When Ca<sub>2</sub>Au<sub>2</sub>PSb (#156) (at 4 GPa) is calculated with HSEsol+SOC, the atomic volume is 21.0 Å3/atom. When GaAlN<sub>2</sub> (#166) (at 6 GPa) is calculated with DFT (PBEsol), the atomic volume is 8.6 Å3/atom.